Calculated properties

According to HSE06, a Mg substitutional on Al neighboring a Si substitutional on Al (Mg_Al–Si_Al) in theta-alumina [C2/m, #12] (in its lowest form at each charge) (remark: not checked against measurements) has a relaxation volume of the defect with charge 0 of 3.1 Å^3, a formation energy sensitivity to equibiaxial tensile strain in the (001) plane for the defect with charge 0, ∂E_form/∂ε of -90 meV/% and a strain coefficient of the formation energy for uniaxial stress along [100], tension positive, charge state q = 0 of -31 meV/%.
According to r²SCAN, a Ga substitutional on Al neighboring a Hf substitutional on Al (Ga_Al–Hf_Al) in wurtzite aluminum nitride (in its lowest form at each charge) (remark: not checked against measurements) has a relaxation volume of the defect with charge 0 of 11.5 Å^3, a formation energy sensitivity to equibiaxial tensile strain in the (001) plane for the defect with charge 0, ∂E_form/∂ε of -232 meV/%, a rate of change of the formation energy with uniaxial-stress tensile strain along [100], q = 0, lowest value over orientations of -87 meV/% and a dE_f/dε for uniaxial stress ∥ [100] (ε > 0 in tension, q = 0, max. over orientations) of -73 meV/%.